{"formula": "hexafluorobutadiene adsorbed on TiN(111), with a full layer of NH in the places of the next N", "case": "molecular adsorbate, areal density 1.08 nm⁻²", "xc": "r2SCAN+rVV10", "remark": "an idealized termination", "smallest interatomic distance between non-bonded adsorbate C and surface H atoms [Å]": 2.63}
{"formula": "isobutene adsorbed on hydroxylated α-Al2O3(0001), with 15.3 bridging OH per nm²", "case": "molecular adsorbate, areal density 0.73 nm⁻²", "xc": "r2SCAN+rVV10", "smallest interatomic distance between non-bonded adsorbate C and surface H atoms [Å]": 2.37}
{"formula": "2,4-dimethyl-1,3-pentadiene adsorbed on α-cristobalite SiO2(101) with 4.9 single silanols per nm²", "case": "coverage 0.61 per nm², intact", "xc": "r2SCAN+rVV10", "smallest interatomic distance between non-bonded adsorbate C and surface H atoms [Å]": 2.03, "largest change in C-C bond length on adsorption [Å]": 0.011}